Relaxed structures from a DFT study of Mo(N(CH3)2)3 adsorbed on Mo/Si-terminated tetragonal MoSi2(110)

They can include metastable forms and reference structures, such as a clean host or a free molecule. Learned potentials proposed many of the starting structures, and made any amorphous part.

A slab (C6H18Mo37N3Si72), relaxed in rev-vdW-DF2 with the first 54 atoms held:
136
Lattice="13.6297 0 0 -6.8034 11.8102 0 0 0 25" pbc="T T F"
Si 3.422 0.648 6
Si 7.966 0.648 6
Si 12.509 0.648 6
Mo 1.138 1.968 6
Mo 5.681 1.968 6
Mo 10.224 1.968 6
Si -1.147 3.289 6
Si 3.396 3.289 6
Si 7.94 3.289 6
Si 1.154 4.585 6
Si 5.698 4.585 6
Si 10.241 4.585 6
Mo -1.13 5.905 6
Mo 3.413 5.905 6
Mo 7.956 5.905 6
Si -3.415 7.226 6
Si 1.129 7.226 6
Si 5.672 7.226 6
Si -1.113 8.521 6
Si 3.43 8.521 6
Si 7.973 8.521 6
Mo -3.398 9.842 6
Mo 1.145 9.842 6
Mo 5.689 9.842 6
Si -5.683 11.162 6
Si -1.139 11.162 6
Si 3.404 11.162 6
Mo 0 0 8.274
Mo 4.543 0 8.274
Mo 9.086 0 8.274
Si 2.259 1.321 8.274
Si 6.802 1.321 8.274
Si 11.345 1.321 8.274
Si 0.017 2.616 8.274
Si 4.56 2.616 8.274
Si 9.103 2.616 8.274
Mo -2.268 3.937 8.274
Mo 2.275 3.937 8.274
Mo 6.819 3.937 8.274
Si -0.009 5.257 8.274
Si 4.534 5.257 8.274
Si 9.077 5.257 8.274
Si -2.251 6.553 8.274
Si 2.292 6.553 8.274
Si 6.835 6.553 8.274
Mo -4.536 7.873 8.274
Mo 0.008 7.873 8.274
Mo 4.551 7.873 8.274
Si -2.277 9.194 8.274
Si 2.266 9.194 8.274
Si 6.809 9.194 8.274
Si -4.519 10.49 8.274
Si 0.024 10.49 8.274
Si 4.568 10.49 8.274
Mo 1.14 1.968 10.514
Mo 5.682 1.976 10.508
Mo 10.225 1.96 10.503
Mo -1.125 5.922 10.546
Mo 3.41 5.905 10.519
Mo 7.96 5.916 10.528
Mo -3.412 9.838 10.532
Mo 1.142 9.828 10.53
Mo 5.689 9.837 10.516
Si 12.509 0.645 10.561
Si 3.418 0.659 10.565
Si 7.971 0.653 10.56
Si -1.146 3.279 10.558
Si 3.398 3.29 10.566
Si 7.941 3.285 10.559
Si 1.156 4.584 10.565
Si 5.698 4.588 10.561
Si 10.243 4.578 10.555
Si -3.407 7.217 10.63
Si 1.132 7.227 10.594
Si 5.676 7.221 10.579
Si -1.104 8.508 10.56
Si 3.431 8.518 10.572
Si 7.974 8.517 10.581
Si -5.684 11.16 10.57
Si -1.13 11.184 10.559
Si 3.409 11.156 10.56
Mo 4.555 0.042 12.717
Mo 9.101 0 12.701
Mo 2.276 3.935 12.716
Mo 6.825 3.939 12.703
Mo 11.361 3.9 12.698
Mo 4.549 7.862 12.721
Si -2.193 9.341 12.665
Mo 6.819 11.8 12.712
Si 2.231 1.33 12.838
Si 6.795 1.346 12.816
Si 11.329 1.32 12.809
Si 0.037 2.58 12.823
Si 4.586 2.632 12.812
Si 9.128 2.588 12.816
Si -0.023 5.22 12.79
Si 9.058 5.208 12.78
Si 4.519 5.273 12.816
Si 2.31 6.543 12.841
Si 2.261 9.201 12.826
Si 6.775 9.187 12.821
Si -4.531 10.508 12.836
Si 0.092 10.548 12.823
Si 4.591 10.466 12.827
Si 6.873 6.529 12.852
Mo -4.514 7.842 12.858
Mo -0.014 7.896 12.86
Si -2.255 6.433 12.951
Mo -2.3 8.405 14.751
N -4.287 7.669 15.081
N -0.274 7.75 15.102
H -2.427 11.501 15.19
H -0.819 5.704 15.334
H 10.03 5.66 15.288
H -5.153 9.58 15.478
H 0.45 9.724 15.501
H 8.331 5.93 15.78
H 0.868 6.088 15.792
C 9.347 6.37 15.776
C -0.176 6.458 15.805
H 7.396 8.183 15.754
H 1.623 8.415 15.795
C 8.435 8.55 15.852
C 0.558 8.701 15.88
C -2.349 11.135 16.23
N -2.336 9.685 16.267
H -1.427 11.56 16.675
H 9.667 6.497 16.829
H -3.214 11.545 16.791
H -0.478 6.572 16.865
H 8.696 8.544 16.926
H 0.283 8.677 16.95
C -2.33 9.216 17.644
H -2.3 8.116 17.686
H -3.234 9.556 18.188
H -1.453 9.604 18.199

A slab (C6H18Mo37N3Si72), relaxed in rev-vdW-DF2 with the first 54 atoms held:
136
Lattice="13.6297 0 0 -6.8034 11.8102 0 0 0 25" pbc="T T F"
Si 3.422 0.648 6
Si 7.966 0.648 6
Si 12.509 0.648 6
Mo 1.138 1.968 6
Mo 5.681 1.968 6
Mo 10.224 1.968 6
Si -1.147 3.289 6
Si 3.396 3.289 6
Si 7.94 3.289 6
Si 1.154 4.585 6
Si 5.698 4.585 6
Si 10.241 4.585 6
Mo -1.13 5.905 6
Mo 3.413 5.905 6
Mo 7.956 5.905 6
Si -3.415 7.226 6
Si 1.129 7.226 6
Si 5.672 7.226 6
Si -1.113 8.521 6
Si 3.43 8.521 6
Si 7.973 8.521 6
Mo -3.398 9.842 6
Mo 1.145 9.842 6
Mo 5.689 9.842 6
Si -5.683 11.162 6
Si -1.139 11.162 6
Si 3.404 11.162 6
Mo 0 0 8.274
Mo 4.543 0 8.274
Mo 9.086 0 8.274
Si 2.259 1.321 8.274
Si 6.802 1.321 8.274
Si 11.345 1.321 8.274
Si 0.017 2.616 8.274
Si 4.56 2.616 8.274
Si 9.103 2.616 8.274
Mo -2.268 3.937 8.274
Mo 2.275 3.937 8.274
Mo 6.819 3.937 8.274
Si -0.009 5.257 8.274
Si 4.534 5.257 8.274
Si 9.077 5.257 8.274
Si -2.251 6.553 8.274
Si 2.292 6.553 8.274
Si 6.835 6.553 8.274
Mo -4.536 7.873 8.274
Mo 0.008 7.873 8.274
Mo 4.551 7.873 8.274
Si -2.277 9.194 8.274
Si 2.266 9.194 8.274
Si 6.809 9.194 8.274
Si -4.519 10.49 8.274
Si 0.024 10.49 8.274
Si 4.568 10.49 8.274
Mo 1.136 1.97 10.514
Mo 5.692 1.981 10.546
Mo 10.227 1.954 10.533
Mo -1.124 5.909 10.508
Mo 3.414 5.902 10.519
Mo 7.946 5.895 10.53
Mo -3.406 9.838 10.503
Mo 5.684 9.84 10.516
Mo 1.153 9.85 10.528
Si 3.413 0.644 10.558
Si 12.508 0.645 10.57
Si 7.954 0.65 10.63
Si -1.135 3.291 10.565
Si 3.395 3.29 10.565
Si 7.923 3.29 10.561
Si 1.155 4.586 10.566
Si 5.697 4.589 10.593
Si 10.254 4.604 10.559
Si -3.413 7.232 10.56
Si 1.131 7.228 10.561
Si 5.668 7.226 10.572
Si -1.118 8.521 10.559
Si 3.424 8.523 10.579
Si 7.965 8.523 10.56
Si -5.685 11.161 10.561
Si -1.146 11.161 10.555
Si 3.399 11.161 10.581
Si 9.189 2.763 12.668
Mo 2.274 3.936 12.716
Mo -2.237 3.968 12.717
Mo -4.543 7.886 12.701
Mo 0.007 7.881 12.703
Mo 4.542 7.866 12.721
Mo -2.292 11.791 12.698
Mo 6.821 11.799 12.712
Si 2.217 1.32 12.823
Si 11.367 1.319 12.836
Si 0.039 2.598 12.838
Si 4.534 2.585 12.789
Si -0.009 5.287 12.812
Si 4.516 5.268 12.84
Si 9.094 5.345 12.823
Si 2.313 6.547 12.816
Si -2.226 6.56 12.816
Si 6.844 6.552 12.826
Si -2.314 9.201 12.816
Si 6.776 9.203 12.827
Si -0.009 10.449 12.779
Si -4.512 10.476 12.809
Si 4.579 10.456 12.822
Mo 9.048 0.003 12.858
Mo 6.848 3.929 12.86
Si 2.227 9.214 12.852
Si 6.699 1.257 12.951
Mo 8.424 2.202 14.752
N 8.784 0.113 15.081
N 6.846 3.631 15.102
H 11.15 3.67 15.204
H 5.344 2.136 15.332
H -0.102 11.511 15.288
H 10.871 0.324 15.479
H 8.193 5.244 15.502
C 5.676 3.071 15.802
H 4.834 3.791 15.787
H 6.472 5.606 15.793
H 0.984 10.175 15.778
H 3.403 10.498 15.753
C 0.855 11.275 15.776
C 7.252 4.827 15.88
C 3.198 11.581 15.852
C 10.807 3.523 16.244
N 9.544 2.809 16.274
H 10.718 4.521 16.719
H 11.6 2.963 16.78
H 0.804 11.615 16.829
H 5.924 2.867 16.863
H 7.366 4.577 16.95
H 3.062 11.803 16.926
C 9.13 2.574 17.649
H 8.164 2.048 17.685
H 9.875 1.962 18.194
H 9.023 3.526 18.206

A slab (C6H18Mo37N3Si72), relaxed in rev-vdW-DF2 with the first 54 atoms held:
136
Lattice="13.6297 0 0 -6.8034 11.8102 0 0 0 25" pbc="T T F"
Si 3.422 0.648 6
Si 7.966 0.648 6
Si 12.509 0.648 6
Mo 1.138 1.968 6
Mo 5.681 1.968 6
Mo 10.224 1.968 6
Si -1.147 3.289 6
Si 3.396 3.289 6
Si 7.94 3.289 6
Si 1.154 4.585 6
Si 5.698 4.585 6
Si 10.241 4.585 6
Mo -1.13 5.905 6
Mo 3.413 5.905 6
Mo 7.956 5.905 6
Si -3.415 7.226 6
Si 1.129 7.226 6
Si 5.672 7.226 6
Si -1.113 8.521 6
Si 3.43 8.521 6
Si 7.973 8.521 6
Mo -3.398 9.842 6
Mo 1.145 9.842 6
Mo 5.689 9.842 6
Si -5.683 11.162 6
Si -1.139 11.162 6
Si 3.404 11.162 6
Mo 0 0 8.274
Mo 4.543 0 8.274
Mo 9.086 0 8.274
Si 2.259 1.321 8.274
Si 6.802 1.321 8.274
Si 11.345 1.321 8.274
Si 0.017 2.616 8.274
Si 4.56 2.616 8.274
Si 9.103 2.616 8.274
Mo -2.268 3.937 8.274
Mo 2.275 3.937 8.274
Mo 6.819 3.937 8.274
Si -0.009 5.257 8.274
Si 4.534 5.257 8.274
Si 9.077 5.257 8.274
Si -2.251 6.553 8.274
Si 2.292 6.553 8.274
Si 6.835 6.553 8.274
Mo -4.536 7.873 8.274
Mo 0.008 7.873 8.274
Mo 4.551 7.873 8.274
Si -2.277 9.194 8.274
Si 2.266 9.194 8.274
Si 6.809 9.194 8.274
Si -4.519 10.49 8.274
Si 0.024 10.49 8.274
Si 4.568 10.49 8.274
Si 1.226 4.544 10.432
Mo 1.148 1.983 10.541
Mo 5.675 1.972 10.525
Mo 10.235 1.991 10.546
Mo -1.171 5.929 10.464
Mo 3.406 5.889 10.54
Mo 7.959 5.9 10.525
Mo -3.392 9.842 10.525
Mo 1.131 9.821 10.546
Mo 5.69 9.841 10.508
Si 3.424 0.645 10.582
Si 7.966 0.648 10.571
Si 12.504 0.639 10.572
Si -1.15 3.266 10.579
Si 3.414 3.279 10.621
Si 7.943 3.284 10.589
Si 5.701 4.584 10.582
Si 10.233 4.586 10.586
Si -3.427 7.233 10.562
Si 1.146 7.24 10.579
Si 5.676 7.226 10.567
Si -1.118 8.528 10.586
Si 3.435 8.531 10.572
Si 7.972 8.523 10.567
Si -5.68 11.159 10.567
Si -1.134 11.162 10.589
Si 3.4 11.165 10.572
Si 0.068 5.213 12.321
Mo 4.547 0.003 12.732
Mo 9.082 0.003 12.717
Mo 6.818 3.932 12.732
Mo -4.535 7.873 12.713
Mo 4.563 7.881 12.709
Mo 6.825 11.796 12.709
Si 2.251 1.329 12.845
Si 6.787 1.329 12.815
Si 11.306 1.314 12.85
Si 4.523 5.26 12.845
Si 9.046 5.265 12.847
Si -2.264 6.561 12.819
Si 6.856 6.557 12.827
Si -2.299 9.218 12.847
Si 2.253 9.232 12.849
Si 6.798 9.201 12.827
Si -4.512 10.47 12.827
Si 4.603 10.47 12.821
Si 0.01 2.525 12.864
Si 4.581 2.604 12.88
Si 9.166 2.617 12.882
Mo -2.176 3.986 12.862
Mo 2.186 3.989 12.872
Si 2.368 6.605 12.863
Mo 0.011 7.769 12.862
Si 0.055 10.435 12.882
Mo 0 5.253 14.516
N -1.826 4.189 15.122
N 1.844 4.189 15.143
N 0.012 7.367 15.122
H -0.949 2.261 15.375
H 0.978 2.257 15.415
H -3.076 5.9 15.365
H 3.088 5.903 15.413
H -2.094 7.599 15.366
H 2.121 7.568 15.372
C -1.647 2.938 15.88
C 1.676 2.939 15.908
H 9.853 4.373 15.935
C -2.838 4.955 15.868
C 2.844 4.957 15.906
C 1.186 7.835 15.878
C -1.157 7.864 15.868
H -1.119 8.967 15.934
H 2.647 2.413 15.984
H 11.016 2.408 15.963
H 3.784 4.378 15.982
H 1.163 8.938 15.962
H -1.275 3.145 16.902
H 1.323 3.153 16.935
H -2.494 5.17 16.898
H 2.484 5.158 16.934
H 1.193 7.41 16.901
H -1.17 7.459 16.898

A slab (C6H18Mo37N3Si72), relaxed in rev-vdW-DF2 with the first 54 atoms held:
136
Lattice="13.6297 0 0 -6.8034 11.8102 0 0 0 25" pbc="T T F"
Si 3.422 0.648 6
Si 7.966 0.648 6
Si 12.509 0.648 6
Mo 1.138 1.968 6
Mo 5.681 1.968 6
Mo 10.224 1.968 6
Si -1.147 3.289 6
Si 3.396 3.289 6
Si 7.94 3.289 6
Si 1.154 4.585 6
Si 5.698 4.585 6
Si 10.241 4.585 6
Mo -1.13 5.905 6
Mo 3.413 5.905 6
Mo 7.956 5.905 6
Si -3.415 7.226 6
Si 1.129 7.226 6
Si 5.672 7.226 6
Si -1.113 8.521 6
Si 3.43 8.521 6
Si 7.973 8.521 6
Mo -3.398 9.842 6
Mo 1.145 9.842 6
Mo 5.689 9.842 6
Si -5.683 11.162 6
Si -1.139 11.162 6
Si 3.404 11.162 6
Mo 0 0 8.274
Mo 4.543 0 8.274
Mo 9.086 0 8.274
Si 2.259 1.321 8.274
Si 6.802 1.321 8.274
Si 11.345 1.321 8.274
Si 0.017 2.616 8.274
Si 4.56 2.616 8.274
Si 9.103 2.616 8.274
Mo -2.268 3.937 8.274
Mo 2.275 3.937 8.274
Mo 6.819 3.937 8.274
Si -0.009 5.257 8.274
Si 4.534 5.257 8.274
Si 9.077 5.257 8.274
Si -2.251 6.553 8.274
Si 2.292 6.553 8.274
Si 6.835 6.553 8.274
Mo -4.536 7.873 8.274
Mo 0.008 7.873 8.274
Mo 4.551 7.873 8.274
Si -2.277 9.194 8.274
Si 2.266 9.194 8.274
Si 6.809 9.194 8.274
Si -4.519 10.49 8.274
Si 0.024 10.49 8.274
Si 4.568 10.49 8.274
Mo 1.127 1.953 10.529
Mo 5.675 1.972 10.508
Mo 10.22 1.971 10.51
Mo -1.127 5.903 10.506
Mo 3.421 5.922 10.529
Mo 7.962 5.902 10.514
Si 7.993 8.51 10.533
Mo -3.393 9.839 10.514
Mo 1.141 9.845 10.51
Si 12.509 0.642 10.59
Si 3.417 0.653 10.569
Si 7.953 0.655 10.551
Si -1.142 3.286 10.573
Si 3.393 3.291 10.562
Si 7.937 3.289 10.567
Si 1.153 4.585 10.559
Si 5.691 4.587 10.569
Si 10.242 4.583 10.571
Si -3.395 7.214 10.558
Si 1.134 7.223 10.573
Si 5.676 7.225 10.59
Si -1.112 8.521 10.571
Si 3.435 8.524 10.59
Mo 5.684 9.844 10.567
Si -5.68 11.159 10.59
Si -1.14 11.164 10.567
Si 3.403 11.163 10.577
Mo 4.542 0.01 12.709
Mo 9.055 0.018 12.697
Mo -2.264 3.934 12.716
Mo 2.268 3.941 12.703
Mo 6.809 3.933 12.709
Mo -4.517 7.863 12.696
Mo 0.012 7.871 12.716
Si 6.93 9.124 12.736
Si 6.774 1.336 12.816
Si 2.235 1.355 12.83
Si 11.292 1.354 12.786
Si 0.047 2.595 12.845
Si 4.571 2.61 12.822
Si 9.1 2.615 12.826
Si -0.021 5.264 12.805
Si 4.493 5.26 12.83
Si 9.066 5.255 12.835
Si -2.217 6.533 12.825
Si 2.326 6.537 12.845
Si 6.878 6.497 12.819
Si -2.281 9.205 12.835
Si 2.21 9.222 12.786
Si -4.449 10.481 12.819
Si 0.024 10.493 12.826
Mo 4.552 7.896 12.87
Si 4.489 10.535 12.927
Mo 6.808 11.797 12.87
Mo 6.079 9.615 14.822
N 4.524 8.15 15.097
N 6.573 11.693 15.097
H 8.808 8.026 15.187
H 11.337 0.468 15.295
H 3.001 9.627 15.295
H 5.871 6.534 15.472
H -4.984 11.33 15.472
H 12.528 1.729 15.739
H 2.501 7.967 15.738
C 12.312 0.643 15.772
H 1.276 1.195 15.769
H 4.147 6.171 15.77
C 3.335 8.695 15.771
C 0.993 0.13 15.859
C 4.931 6.947 15.859
C 8.5 8.21 16.232
N 7.247 8.938 16.271
H 8.413 7.227 16.738
H -4.317 8.776 16.731
H 12.24 0.345 16.836
H 3.557 8.906 16.836
H 5.058 7.186 16.93
H -5.954 11.712 16.93
C 6.841 9.175 17.651
H 5.888 9.727 17.692
H 6.707 8.223 18.201
H 7.601 9.765 18.2
